compound, symmetry, case, method, remark, result
CuAlBr4, P-42c, "Zn substituting for Al, 1 in 4", DFT-r2SCAN, doubtful, net spin moment of the cell 0.999 μB
Zn7HgSeTe7, "Pm, #6", "Bi_Te defect (site 3 of 7), 1 in every 14 substituted", DFT (LDA), doubtful, net spin moment of the cell 0.321 μB; largest spin moment on one atom 0.103 μB
CdGa2O4 (cadmium gallium oxide), "P-42m, #111", "Zn_Ga defect, 1 in every 8 substituted", DFT-PBEsol, -, net spin moment of the cell 1 μB; largest spin moment on one atom 0.129 μB
chalcopyrite InCuTe2, -, "Fe_In defect, 1 in every 8 substituted", DFT-PBEsol, "doubtful: the moment doesn't fit the electron count, so bands are partly filled on this k-mesh", net spin moment of the cell 4.013 μB; largest spin moment on one atom 3.120 μB
MoRu5Co, P3m1, "W substituting for Mo (next to 3 Co, 6 Mo and 3 Ru), 16.7% W", DFT-PBEsol, doubtful, net spin moment of the cell 2.423 μB
TeOSe, "P2_1/m, #11", "Sb_Se defect, 1 in every 8 substituted", optB88-vdW, -, net spin moment of the cell 0.998 μB; largest spin moment on one atom 0.246 μB
B3P2Sb, P3m1, "neutral P vacancy (site 4 of 4), 48-atom cell", HISS, -, net spin moment of the cell 1 μB
SrZnO2 (strontium zinc oxide), "R-3m, #166", "P_O defect, 1 in every 14 substituted", DFT-r2SCAN, -, net spin moment of the cell 1 μB; largest spin moment on one atom 0.350 μB
SnSi6C7, "R3, #146", "neutral Vac_Si defect (site 2 of 2), periodic cell with 28 atoms", WC, -, net spin moment of the cell 2 μB; largest spin moment on one atom 0.217 μB
In3N2P, "R3, #146", "Pb_In defect (site 3 of 4), 1 in every 12 substituted", DFT-PBEsol, "doubtful: the moment doesn't fit the electron count, so bands are partly filled on this k-mesh", net spin moment of the cell 0.876 μB; largest spin moment on one atom 0.122 μB
TiPdSi (titanium palladium silicide), "Pnma, #62", "Mn_Ti defect, with 25% manganese", optB86b-vdW, -, net spin moment of the cell 3.066 μB; largest spin moment on one atom 3.216 μB
CsTlBr2, R-3m, "neutral Cs vacancy, 28-atom cell", WC, -, net spin moment of the cell 0.995 μB; largest spin moment on one atom 0.086 μB
Sr4NaB3N6, "Im-3m, #229", "neutral B_N defect, periodic cell with 28 atoms", optB88-vdW, -, net spin moment of the cell 2 μB; largest spin moment on one atom 0.474 μB
Hf4S2Se5Te, Pm, "neutral Te vacancy, 48-atom cell", DFT-PBEsol, doubtful, net spin moment of the cell 0.000 μB
AlGa7Te3Se5, "P3m1, #156", "Br_Se defect (site 2 of 5), 1 in every 15 substituted", DFT (LDA), doubtful, net spin moment of the cell 0.000 μB; largest spin moment on one atom 0.000 μB
scheelite-type VLuO4, "I4_1/a, #88", "Ge_O defect, 1 in every 16 substituted", WC, -, net spin moment of the cell 2 μB
MoLaO4F, "C2/m, #12", "N_O defect (site 1 of 3), 1 in every 16 substituted", DFT-r2SCAN, -, net spin moment of the cell 1 μB; largest spin moment on one atom 0.563 μB
K2NiBr5 (potassium nickel bromide), "I4mm, #107", "Te_Br defect (5-fold site), 1 in every 20 substituted", HLE17, -, net spin moment of the cell 3 μB; largest spin moment on one atom 1.013 μB
Ga2Al2P3As, P3m1, "neutral Al vacancy (next to 4 P), 32-atom cell", PBEsol+SOC, "doubtful: the moment doesn't fit the electron count, so bands are partly filled on this k-mesh", "net spin moment of the cell 1.101 μB; largest spin moment on one atom 0.230 μB; largest orbital moment on one atom, in size 0.004 μB"
Mg2MnI6 (magnesium manganese iodide), -, "neutral Vac_I defect in a sheet, periodic cell with 36 atoms", r2SCAN+rVV10, -, net spin moment of the cell 19 μB; largest spin moment on one atom 4.519 μB
epsilon-InSe, -, "Cr_In defect (site 1 of 2), with 25% chromium", DFT (LDA), doubtful, net spin moment of the cell 0.000 μB; largest spin moment on one atom 0.000 μB
MnI4 (manganese iodide), "P-1, #2", "vanadium dopant on a Mn site, 1 in every 6 substituted", DFT-HSE06, -, net spin moment of the cell 16 μB; largest spin moment on one atom 4.044 μB
K2LiCrF6, Fm-3m, "Zn substituting for Cr, 1 in 4", OFR2, -, net spin moment of the cell 8 μB; largest spin moment on one atom 2.499 μB
Ag3TeSe3Br, R3m, "P substituting for Se, 1 in 12", r2SCAN+SOC, -, "net spin moment of the cell 0.990 μB; largest spin moment on one atom 0.249 μB; largest orbital moment on one atom, in size 0.005 μB"
RbScTl2I6, R3, "neutral Sc-on-Tl antisite (site 2 of 2), 30-atom cell", DFT-r2SCAN, -, net spin moment of the cell 2 μB; largest spin moment on one atom 0.604 μB
Sr2SnO4 (strontium tin oxide), "P4_2/ncm, #138", "P_Sn defect, 1 in every 4 substituted", r2SCAN+rVV10, doubtful, net spin moment of the cell 0.375 μB; largest spin moment on one atom 0.076 μB
β-HgS, -, "vanadium dopant on a Hg site, 1 in every 27 substituted", DFT-HSE06, -, net spin moment of the cell 3 μB; largest spin moment on one atom 1.816 μB
Sc3InS6 (scandium indium sulfide), "R3, #146", "As_S defect (site 2 of 2), with 4.17% arsenic", DFT-r2SCAN, -, net spin moment of the cell 1 μB; largest spin moment on one atom 0.448 μB
ScAl2GaO6 (scandium aluminum gallium oxide), "R3, #146", "Ge_Al defect (site 2 of 2), 1 in every 8 substituted", DFT-PBEsol, -, net spin moment of the cell 0.924 μB; largest spin moment on one atom 0.292 μB
In7AlAs3Sb5, P3m1, "Sn substituting for Al, 1 in 4", DFT-r2SCAN, "doubtful: the moment doesn't fit the electron count, so bands are partly filled on this k-mesh", net spin moment of the cell 0.651 μB; largest spin moment on one atom 0.109 μB
CsKO2, C2/c, "neutral K vacancy, 32-atom cell", DFT-r2SCAN, -, net spin moment of the cell 1 μB
Ni2SiO4 spinel, -, "Te_Ni defect, 1 in every 8 substituted", DFT-PBEsol, "doubtful: the moment doesn't fit the electron count, so bands are partly filled on this k-mesh", net spin moment of the cell 13.46 μB; largest spin moment on one atom 1.583 μB